DFT results

MACE-MPA-0 (machine-learned potential) predicts that HfNb3WC5 (No. 160) (+1% (0001) biaxial strain, out-of-plane dimension fixed) has a strain energy per atom of 5.033 meV atom⁻¹ and an average in-plane stress (tensile positive) of 6.916 GPa.